B3LYP-D4/C-PCM gives the aqueous cleavage of the Si-O bond of Si(CH3)2(CH2OC(O)(C(CH3)(=CH2)))-OCH2CH3 by acid hydrolysis with H3O⁺ (3 additional explicit water molecules, 1 M etchant, associative mechanism) (remark: this method missed its lab check) a Gibbs energy rise at 25 °C (between the two points that set ωB97M-V's barrier) of 72.7 kJ/mol.

B3LYP-D4/C-PCM predicts that Si–O scission by 2 HF(aq) in the SiF3-OSi(OH)3 cluster representing SiO2 (3 more waters included explicitly, 1 mol dm⁻³ etchant with its components already associated, proceeds associatively) (remark: this method missed its lab check) has a Gibbs energy rise at 25 °C (between the two points that set ωB97M-V's barrier) of 22.6 kJ/mol.

B3LYP-D4/C-PCM predicts that Si-N bond breaking in silicon nitride (modeled by the cluster Si(OH)3-N(SiH3)2) by H2O with assistance from 1,2-ethanediamine in aqueous solution (3 additional explicit water molecules, 1 M etchant, associative mechanism) (remark: this method missed its lab check; ωB97M-V's Si-N barriers are far below those from measured etch rates) has a Gibbs energy rise at 25 °C (between the two points that set ωB97M-V's barrier) of 67.0 kJ/mol.

B3LYP-D4/C-PCM gives the aqueous cleavage of the Si-Si bond of SiH-Si across the dimer of a nine-atom cage cut from Si(100) and capped with H (a cluster model of silicon) by HF2⁻ (3 further explicit waters, etchant at 1 mol/L, associative path) (remark: this method missed its lab check) a Gibbs energy rise at 25 °C (between the two points that set ωB97M-V's barrier) of 88.2 kJ/mol.

B3LYP-D4/C-PCM gives the aqueous cleavage of the Ge-H bond of GeH(GeH3)2-H (a cluster model of germanium) by water (helped by NH3) (adduct-free direct pathway, 1 M etchant, 3 added explicit waters) (remark: this method missed its lab check; ωB97M-V's barriers for Ge and SiGe are far above those from measured etch rates) a Gibbs energy rise at 25 °C (between the two points that set ωB97M-V's barrier) of 145.5 kJ/mol.

B3LYP-D4/C-PCM gives the aqueous cleavage of the Si-O bond of Si(OH)2-O in the ring Si(OH)2O(SiH2O)4 (a cluster model of SiO2) by HF (3 further explicit waters, etchant at 1 mol/L, associative path) (remark: this method missed its lab check) a Gibbs energy rise at 25 °C (between the two points that set ωB97M-V's barrier) of 53.0 kJ/mol.

B3LYP-D4/C-PCM predicts that the aqueous cleavage of the Si-O bond of SiF3-OSi(CH3)3 (a cluster model of a silylated oxide or low-k film) by HF (3 additional explicit water molecules, 1 M etchant, associative mechanism) (remark: this method missed its lab check) has a Gibbs energy rise at 25 °C (between the two points that set ωB97M-V's barrier) of 36.9 kJ/mol.

B3LYP-D4/C-PCM gives Si–H bond cleavage by aqueous H3PO4 in Si(OSiH3)3-H (a cluster model of the native oxide on Si) (3 additional explicit water molecules, 1 M etchant, associative mechanism) (remark: this method missed its lab check) a Gibbs energy rise at 25 °C (between the two points that set ωB97M-V's barrier) of 112.1 kJ/mol.

B3LYP-D4/C-PCM predicts that Si–N bond scission in Si(OH)3-NHSi(CH3)3, a molecular model of SiCN, via acidic hydrolysis with H3O⁺ in water (3 additional explicit water molecules, 1 M etchant, associative mechanism) (remark: this method missed its lab check; ωB97M-V's Si-N barriers are far below those from measured etch rates) has a Gibbs energy rise at 25 °C (between the two points that set ωB97M-V's barrier) of 52.4 kJ/mol.

B3LYP-D4/C-PCM gives the aqueous cleavage of the Ge-Ge bond of Ge(GeH3)2(OH)-GeH3 (a cluster model of germanium) by water (3 further explicit waters, in pure water, direct path with no adduct) (remark: this method missed its lab check; rough, as its top isn't a saddle; ωB97M-V's barriers for Ge and SiGe are far above those from measured etch rates) a Gibbs energy rise at 25 °C (between the two points that set ωB97M-V's barrier) of 148.8 kJ/mol.

B3LYP-D4/C-PCM predicts that the Ge–H bond-breaking reaction of SiGe with HF in aqueous media (cluster model: Ge(SiH3)2(OH)–H) (3 additional explicit water molecules, 1 M etchant, associative mechanism) (remark: this method missed its lab check; ωB97M-V's barriers for Ge and SiGe are far above those from measured etch rates) has a Gibbs energy rise at 25 °C (between the two points that set ωB97M-V's barrier) of 124.9 kJ/mol.

B3LYP-D4/C-PCM predicts that the reaction Si(SiH3)2(OH)-SiH3 + HF (Si-Si cleavage, aqueous, Si cluster model) (6 additional explicit water molecules, 1 M etchant, associative mechanism) (remark: this method missed its lab check) has a Gibbs energy rise at 25 °C (between the two points that set ωB97M-V's barrier) of 114.3 kJ/mol.

B3LYP-D4/C-PCM predicts that Si–H bond rupture in aqueous medium with F⁻ as the etching species (SiGe represented by the cluster Si(GeH3)2(OH)–H) (3 additional explicit water molecules, 1 M etchant, associative mechanism) (remark: this method missed its lab check; rough, as its top isn't a saddle) has a Gibbs energy rise at 25 °C (between the two points that set ωB97M-V's barrier) of 109.1 kJ/mol.